We ran DFT (LDA) on Ga4AlP5 [I-4] and found that its formation energy is -0.45 eV/atom.

When monoclinic yttrium indium iodide YInI₄ [C2/m, No. 12] is calculated with r2SCAN+rVV10, the formation energy is -1.48 eV/atom.

When HfZrW4 [F-43m] is calculated with PET-OMat-S (machine-learned potential), the formation energy is -0.14 eV/atom.

When hexagonal rubidium sodium sulfide RbNaS [P-6m2, No. 187] is calculated with DFT (LDA), the formation energy is -1.08 eV/atom.

We ran DFT-HSE06 on hexagonal lithium strontium silver arsenide LiSr₂AgAs₂ [P-6m2, No. 187] (remark: doubtful: it includes the strain energy of another functional's geometry) and found that its formation energy is -1.03 eV/atom.

We ran DFT-r2SCAN on trigonal MoRbTeO₆ [P312, No. 149] and found that its formation energy is -1.67 eV/atom.

When cubic Zr₂CrAu intermetallic [Fm-3m, No. 225] is calculated with WC (remark: doubtful: it includes the strain energy of another functional's geometry), the formation energy is -0.09 eV/atom.

We ran TM on monoclinic PtZrS₃Se [Cm, No. 8] (remark: doubtful: it includes the strain energy of another functional's geometry) and found that its formation energy is -0.92 eV/atom.

When monoclinic copper chromium aluminum oxide Cu₂CrAlO₄ [C2/m, No. 12] is calculated with AM05 (remark: doubtful: it includes the strain energy of another functional's geometry), the formation energy is -1.75 eV/atom.

When monoclinic ordered Hg₀.₅Zn₀.₅S₀.₂₅Te₀.₅Se₀.₂₅ [Pm, No. 6] is calculated with DFT-PBEsol, the formation energy is -0.32 eV/atom.

We ran DFT-PBEsol on tetragonal LuRuIrGa₂ intermetallic [I-4m2, No. 119] and found that its formation energy is -0.48 eV/atom.

We ran SCAN on orthorhombic tungsten vanadium boride W₂VB₄ [Immm, No. 71] (remark: doubtful: it includes the strain energy of another functional's geometry) and found that its formation energy is -0.46 eV/atom.

We ran DFT-PBEsol on rhombohedral zinc molybdenum oxide Zn₃MoO₆ [R3, No. 146] and found that its formation energy is -1.63 eV/atom.

When tetragonal ZrGaAl₂ intermetallic [I4/mmm, No. 139] is calculated with r2SCAN-L, the formation energy is -0.49 eV/atom.

When cubic NbRh₂Cu intermetallic [Fm-3m, No. 225] is calculated with SevenNet-l3i5 (machine-learned potential), the formation energy is -0.37 eV/atom.

We ran PBEsol+D3(BJ)+SOC on monoclinic PoTe₃Se₈ [P2/m, No. 10] (remark: doubtful: it includes the strain energy of another functional's geometry) and found that its formation energy is 0.01 eV/atom.

We ran DFT-PBEsol on orthorhombic barium platinum arsenide BaPtAs₂ [Cmcm, No. 63] and found that its formation energy is -0.89 eV/atom.

When rhombohedral aluminum hafnium nitride Al₂HfN₂ [R-3m, No. 166] is calculated with rVV10, the formation energy is -0.95 eV/atom.

When orthorhombic NiCaOS [Cmc2₁, No. 36] is calculated with DFT-PBEsol, the formation energy is -1.57 eV/atom.

We ran rSCAN on orthorhombic TaW₃Mo₄ intermetallic [Pmmm, No. 47] (remark: doubtful: it includes the strain energy of another functional's geometry) and found that its formation energy is -0.07 eV/atom.

When orthorhombic Mn₃Pb intermetallic [Cmcm, No. 63] is calculated with DFT (LDA) (remark: doubtful: it includes the strain energy of another functional's geometry), the formation energy is 0.53 eV/atom.

When rhombohedral tin mercury sulfide SnHgS₂ [R-3m, No. 166] is calculated with DFT (LDA) (remark: doubtful: it relaxed to a cell whose proportions differ from the given one's by over 8%), the formation energy is -0.32 eV/atom.

We ran DFT-PBEsol on hexagonal ordered K₂NaAs₀.₅P₀.₅ [P-6m2, No. 187] and found that its formation energy is -0.32 eV/atom.

When tetragonal calcium silver magnesium silicide CaAgMgSi₂ [I-4m2, No. 119] is calculated with PET-MAD-S 1.6 (machine-learned potential), the formation energy is -0.35 eV/atom.

When tetragonal silver cadmium oxide Ag₂CdO₄ [I4₁/a, No. 88] is calculated with N12, the formation energy is -0.26 eV/atom.

When monoclinic HgAg₂GeSe₃Te [Cm, No. 8] is calculated with DFT (LDA) (remark: doubtful: it includes the strain energy of another functional's geometry), the formation energy is -0.10 eV/atom.

We ran DFT-r2SCAN on tetragonal zinc silicide Zn₄Si [I4/m, No. 87] and found that its formation energy is 0.19 eV/atom.

When monoclinic ordered CaZr₀.₅Ti₀.₅O₃ [C2/m, No. 12] is calculated with r2SCAN+D3(BJ)-ATM, the formation energy is -3.53 eV/atom.

When monoclinic ordered Ga₀.₅Al₀.₅P₀.₇₅Sb₀.₂₅ [C2, No. 5] is calculated with SG4, the formation energy is -0.30 eV/atom.

We ran DFT-r2SCAN on tetragonal ordered Hf₀.₅Zr₀.₅TaSi [I4mm, No. 107] and found that its formation energy is -0.73 eV/atom.

When hexagonal cadmium manganese sulfide Cd₂MnS₃ [P6₃mc, No. 186] is calculated with SCAN+rVV10 (remark: not the ground state; doubtful: it includes the strain energy of another functional's geometry), the formation energy is -0.86 eV/atom.

We ran MS-PBEl on BeCdZn2Se4 [R3m] and found that its formation energy is -0.62 eV/atom.